DFT results

scandium orthoniobate (C2/m, #12), p-type carriers
functional: HSE06 + SOC
remark: The holes are so heavy that they may hop rather than move in bands, which the calculation assumes
(S²σ/τ)_max at T = 300 K: 16 ×10¹⁰ W/(m K² s)
(S²σ/τ)_max at T = 600 K: 23 ×10¹⁰ W/(m K² s)
(S²σ/τ)_max at T = 900 K: 27 ×10¹⁰ W/(m K² s)

FePTe (P2₁/c, #14), p-type carriers
functional: r²SCAN + SOC
remark: The undoped crystal's own electrons and holes change the coefficient by 10 μV/K or more up to 10¹⁹ per cm³ at 900 K, and the second set's often at heavier doping and lower temperature too. Those values, of which some even have their sign reversed, hang on the gap, and on giving electrons and holes the same relaxation time. r2SCAN usually makes a gap too narrow
(S²σ/τ)_max at T = 300 K: 20 ×10¹⁰ W/(m K² s)
(S²σ/τ)_max at T = 600 K: 25 ×10¹⁰ W/(m K² s)
(S²σ/τ)_max at T = 900 K: 25 ×10¹⁰ W/(m K² s)

CaRh₂O₄ (Fd-3m, #227), p-type carriers
functional: r²SCAN + SOC
remark: The undoped crystal's own electrons and holes change the coefficient by 10 μV/K or more up to 10¹⁸ per cm³ at 900 K, and the second set's often at heavier doping and lower temperature too. Those values hang on the gap, and on giving electrons and holes the same relaxation time. r2SCAN usually makes a gap too narrow. HSE06 gives these bands a gap of 3.12 eV
(S²σ/τ)_max at T = 300 K: 16 ×10¹⁰ W/(m K² s)
(S²σ/τ)_max at T = 600 K: 19 ×10¹⁰ W/(m K² s)
(S²σ/τ)_max at T = 900 K: 21 ×10¹⁰ W/(m K² s)

ordered GeTe₀.₅Se₀.₅ (R3m, #160), p-type carriers
functional: r²SCAN + SOC
remark: The undoped crystal's own electrons and holes change the coefficient by 10 μV/K or more up to 10¹⁸ per cm³ at 300 K, up to 10¹⁹ at 600 K and up to 10²⁰ at 900 K, and the second set's often at heavier doping and lower temperature too. Those values, of which some even have their sign reversed, hang on the gap, and on giving electrons and holes the same relaxation time. r2SCAN usually makes a gap too narrow. HSE06 gives these bands a gap of 0.30 eV
maximum power factor per unit relaxation time (PF/τ) for Seebeck magnitudes ≥ 100 μV/K at 600 K: 13 ×10¹⁰ W/(m K² s)